Formula; Space group; Theory; Remark; Result
LiPaICl₄; C2/m, no. 12; r2SCAN+rVV10; -; "m*_DOS (electrons) 15 m0; NC (300 K) 1.4e+21 cm^-3; spacing of the two lowest conduction bands in the spin channel of the CBM 0.06 eV; density-of-states mass md* for holes 29 m0; effective valence band density of states (300 K) 3.8e+21 cm^-3; energy separation to the next valence band of the same spin 0.00 eV"
BaSc₂F₈; C2, no. 5; r²SCAN; -; "shear modulus 24.2 GPa; elastic modulus 62.3 GPa; Poisson's ratio (μ) 0.28; mass per unit volume 3.85 g cm⁻³; K 47.4 GPa; A^U 1.2"
Fe2O(BO3); P21/c; r2SCAN+U; -; bulk modulus K 155 GPa
Ti12In3Ge; Pmmm; r²SCAN; -; volume per atom 17.6 Å3/atom
AgNi₂Se₃; P-3m1, no. 164; r²SCAN; metallic, and in good metals electrons carry most of the heat; "ratio of bulk to shear moduli (K/G) 2.78; longitudinal speed of sound 3.71 km/s; vt 1.83 km/s; average elastic wave velocity vm 2.05 km/s; Debye temperature 231 K; lower limit of lattice thermal conductivity 0.59 W/m-K"
RaSn₅Br₁₂; C2/m, no. 12; r2SCAN+rVV10; -; "principal EFG component Vzz at the Ra site 9.55 ×10²¹ V/m²; Ra-site field-gradient asymmetry parameter 0.06"
HfTi₃Sb₂As₂; P3m1, no. 156; r²SCAN; -; "principal EFG component Vzz at the Hf site -4.68 ×10²¹ V/m²; Hf-site field-gradient asymmetry parameter 0.00; unsigned quadrupole coupling constant (QCC) of Hf 381 MHz; highest Hf NQR frequency 81.6 MHz"
Ca3GeAs4; Pnma; r2SCAN+rVV10; -; "shortest Ge–As distance 2.36 Å; shortest Ca–As distance 2.88 Å"
Rb₃HBrCl; P2₁/m, no. 11; r2SCAN + spin-orbit coupling; -; "spin-orbit-induced spin splitting in the valence band 0.00 meV; valence-band linear Rashba/Dresselhaus spin-splitting coefficient 0.00 eV Å; conduction-band spin splitting 0.00 meV; CB spin-splitting coefficient α 0.00 eV Å"
BaSI; C2/m, no. 12; r2SCAN+rVV10; -; ΔE(VB1–VB2) 0.55 eV
CaY₂Te₄; Cmcm, no. 63; r2SCAN+rVV10 shifted to the HSE06 gap; -; "refractive index na at 589 nm 3.29; RI at 589 nm (along b) 3.17; refractive index nc at 589 nm 3.15"
Ba3BiSc2O9; P-3m1; r²SCAN; -; "avg. Bader charge (Ba) 1.59 e; avg. Bader charge (Bi) 2.62 e; avg. Bader charge (Sc) 2.09 e; avg. Bader charge (O) -1.28 e"